Simulation summary

Ga7P6As in R3m
functional: r2SCAN
ρ: 4.313 g/cm³
average nearest-neighbor distance: 2.365 Å
lattice parameter along the a axis: 3.876 Å
c-axis lattice parameter: 66.47 Å
average Ga-site bond length (4 nearest neighbors): 2.374 Å